compound	symmetry	case	functional	remark	work function Φ [eV]
Sc2HfIr2	P-3m1	(11-20) surface, 4.5 Å film	vdW-DF3-opt2	-	3.79
Cr2NbSe6	-	neutral Nb-on-Cr antisite defect (Nb_{Cr}) in a sheet, 27 atoms per supercell	DFT (LDA)	-	5.48
AuHfN	Pmmn, #59	(010) surface, t_film = 10.1 Å	DFT-HSE06	-	3.92
Hf3Co2Ge4	C2/m, #12	(010) surface, t_film = 6.0 Å	DFT-HSE06	doubtful	4.33
TaS2	-	Bi substituting for S in a sheet, 1 in 24	DFT-r2SCAN	doubtful	5.08
Ti3Sn	Cmcm	(010) surface, 10.4 Å film	DFT-r2SCAN	-	4.03
palladium diselenide (PdSe2)	-	(11-20)-oriented slab, thickness ≈ 8 Å	SOGGA	-	4.72
PdNi2Zn3	-	(110) film, about 8 Å thick, with Pt for the outermost Ni	DFT-HSE06	-	4.56
Al2Au2Sr	I4/mmm, #139	(100) surface, t_film = 8.6 Å	DFT-HSE06	-	3.65
AgPdSc2	P4/mmm, #123	(110) surface, t_film = 11.7 Å	DFT-r2SCAN	-	3.53
Al3PtRu2	Cmmm, #65	(010) surface, t_film = 12.6 Å	DFT (LDA)	-	5.03
Si2Te	-	neutral Si-site vacancy (V_{Si}) (next to 4 Si) in a sheet, 24 atoms per supercell	DFT-r2SCAN	doubtful	4.61